Compound & Symmetry & Case & Theory & Remark & Result & observed \\
\hline
tungsten telluride (WTe₂) & - & Sb substituting for Te in a sheet, +1% in-plane biaxial strain, 12.5% Sb doping & r²SCAN & - & net spin moment of the cell 0.937 μB; largest spin moment on one atom 0.132 μB & - \\
ordered Zr₀.₅Ti₀.₅O₂ & P2₁/m & - & GGA-PBEsol & - & formation energy -3.2 eV per atom & ZrTiO4 (Pbcn): formation enthalpy = -2024.1 kJ/mol, or -3.4964 eV/atom (298 K) \\
wurtzite ZnTe & P63mc & (11-20) surface, 4.4 Å film & DFT-LDA & doubtful: it includes the strain energy of another functional's geometry & surface energy 0.4 J/m² & ZnTe (F-43m): surface energy = 0.56 J/m² ((110) face, fracture energy, fracture experiments) \\
HgCd₂Zn₃S₆ & P1 & - & r²SCAN & - & mean distance from Cd to its 4 nearest neighbours 2.548 Å & - \\
Sr2RuNbO6 & I4/m & - & MACE-MPA-0 (machine-learned potential) & - & formation energy -2.5 eV per atom & - \\
3C-silicon carbide(110) surface & F4̄3m & 6.2 Å slab, dangling bonds saturated with H & PBEsol+D3(BJ) & - & electron affinity 2.8 eV & - \\
ordered Hg₀.₅Zn₀.₅Te(112̄0) surface & R3m & 6.6 Å slab & GGA-PBE & - & electron affinity 3.7 eV & - \\
MoSeTe & P6₃mc & two-dimensional crystal, 1L & DFT-LDA & doubtful & electron affinity 4.3 eV & - \\
ordered PbS₀.₅Se₀.₅ & Cm & - & GGA-PBE & - & volume 30 Å³ per atom & - \\
HfGeSi₄N₈ & Pm & - & GGA-PBE & doubtful: it includes the strain energy of another functional's geometry & energy of mixing from GeSi2N4 and HfSi2N4 in the Pm structure 17.68 meV/atom & - \\
TaMo3S8 & P-6m2 & As substituting for S (site 1 of 4), 1 in 24 & PBE+D3(BJ) & - & substitution energy 2.4 eV & - \\
ruthenium monophosphide (RuP) & Pnma & - & DFT-LDA & - & calculated band gap 0.0 eV & - \\